First-principles data

When Pd(001)/tetragonal zirconia-structured ZrO₂(101) is calculated with r²SCAN+rVV10 with HSE06 band edges, the n-type SBH is 2.24 eV.
We ran r²SCAN+rVV10 with HSE06 band edges on F-43m InAs(110) on P3121 Te(10-10) and found that its barrier height for holes going from the film to the substrate is -0.506 eV and its barrier height for electrons going from the substrate to the film is -0.627 eV.
We ran r²SCAN on NbC on BeTe(110) and found that its interfacial energy is 1.22 J/m^2.
When monolayer antimonene on Mo(100) is calculated with r²SCAN+rVV10 with HSE06 band edges (remark: the sheet didn't stay whole; this method failed a lab check: a barrier's change between two contacts, against spectra), the n-type SBH is 1.06 eV and the p-type SBH is 0.410 eV.
We ran r²SCAN+rVV10 on cubic RhSi(110) on a cubic InP(110) substrate and found that its d_min (film–substrate) is 2.21 Å and its interface dipole (ID) is 0.593 eV.
When Pbam Bi2Al4O9(010) on R-3m Bi2GeTe4(0001) is calculated with r²SCAN+rVV10, the separation work is 0.166 J/m^2, the d_min (film–substrate) is 3.48 Å and the interface dipole (ID) is 0.00219 eV.
We ran r²SCAN+rVV10 with HSE06 band edges on tetragonal AgAuF₄(110) on orthorhombic ZrGeTe₄(010) and found that its barrier height for holes going from the film to the substrate is -1.57 eV and its barrier height for electrons going from the substrate to the film is 0.0957 eV.
When P63/mmc Nb4AlC3(0001) on Fddd RuGa2(001) is calculated with r²SCAN+rVV10 (remark: this method failed a lab check: work of separation), the separation work is 4.38 J/m^2.
We ran r²SCAN+rVV10 with HSE06 band edges on tetragonal MoSi₂(001) on monoclinic Ag₂SiS₃(001) (remark: this method failed a lab check: a barrier's change between two metals on one substrate) and found that its n-type SBH is 1.01 eV and its p-type SBH is 1.50 eV.
We ran r²SCAN+rVV10 on bcc Li(110) on a monoclinic Ta₂Se₃(101̄) substrate and found that its separation work is 1.40 J/m^2, its d_min (film–substrate) is 2.47 Å and its ΔΦ (film relative to the substrate) is -1.29 eV.
When fcc Ag(111) on tetragonal Sr₄P₂O(001) is calculated with r²SCAN+rVV10 with HSE06 band edges (remark: this method failed a lab check: a barrier's change between two metals on one substrate), the n-type SBH is 0.552 eV and the p-type SBH is 1.35 eV.
When trigonal BaSb₂O₆(101̄2) on a hexagonal CuScO₂(112̄0) substrate is calculated with r²SCAN+rVV10, the separation work is 1.42 J/m^2, the d_min (film–substrate) is 1.97 Å and the interface dipole (ID) is 0.449 eV.
When a vertical InOCl/arsenene heterostructure of monolayers is calculated with r²SCAN+rVV10 with HSE06 band edges (remark: this method failed a lab check: barrier for holes), the barrier height for holes going from the bottom layer to the top layer is 2.98 eV.
When trigonal CaCd₂Sb₂(101̄1) on scheelite-type ZrGeO₄(103) is calculated with r²SCAN+rVV10 with HSE06 band edges, the barrier height for holes going from the film to the substrate is 3.30 eV and the barrier height for electrons going from the substrate to the film is -1.94 eV.
We ran r²SCAN+rVV10 on orthorhombic ZrPtGe(001) on a cubic LaMg(100) substrate and found that its separation work is 3.65 J/m^2, its d_min (film–substrate) is 2.66 Å and its ΔΦ (film relative to the substrate) is 2.24 eV.
We ran r²SCAN on Nb₅Se₄ (I4/m, tetragonal) and found that its average volume per atom is 19 Å³/atom.
When a bilayer of HfNbS₄ is calculated with r²SCAN+rVV10 (remark: this method failed a lab check: work of separation), the interfacial work of separation is 0.325 J/m^2.
We ran r²SCAN+rVV10 on tetragonal Sn(100) on a rhombohedral Ni₃S₂(101̄1) substrate, fit 2 and found that its separation work is 1.04 J/m^2, its d_min (film–substrate) is 2.57 Å and its ΔΦ (film relative to the substrate) is -0.575 eV.
When ordered In₀.₂Ga₀.₈As₀.₈P₀.₂ (R3m, rhombohedral) is calculated with r²SCAN+rVV10, the heat of formation is -0.4 eV atom⁻¹.
We ran r²SCAN+rVV10 with HSE06 band edges on SnSe2 on HfSe3 and found that its barrier height for electrons going from the bottom layer to the top layer is -0.361 eV.
We ran an estimate of the branch point (r²SCAN+rVV10) on Ba₄P₂O (Cmce, orthorhombic) and found that its charge neutrality level (CNL) measured from the top of the valence band is 0.78 eV.
When a vertical MoS₂/Mo₀.₅W₀.₅Se₂ heterostructure of monolayers is calculated with HSE06 with r²SCAN's spin-orbit shift, the calculated energy gap of the bottom layer is 1.76 eV and the calculated energy gap of the top layer is 2.07 eV.
We ran r²SCAN+rVV10 on tetragonal TaP(101) on a cubic RbCaF₃(100) substrate (remark: this method failed a lab check: work of separation) and found that its separation work is 0.814 J/m^2.
We ran HSE06 + spin-orbit coupling on a SiGe (71.875% Ge)/SiGe (12.5% Ge) heterostructure, pseudomorphic on Si(001) and found that its barrier height for electrons going from the first layer to the second layer is -0.229 eV, its barrier height for holes going from the first layer to the second layer is 0.620 eV, its calculated energy gap of the first layer is 0.630 eV and its calculated energy gap of the second layer is 1.02 eV.